{"compound": "MgHgSe2", "space_group": "Pmn21", "method": "r2SCAN", "atomic volume [Å³/atom]": 28}
{"compound": "Cu2ZnGeTeS3", "space_group": "Cm", "method": "HSE06", "atomic volume [Å³/atom]": 21}
{"compound": "BaGdPd4Si4", "space_group": "P4/mmm", "method": "r2SCAN", "atomic volume [Å³/atom]": 19}
{"compound": "KN5", "space_group": "Pnma", "method": "r2SCAN", "atomic volume [Å³/atom]": 15}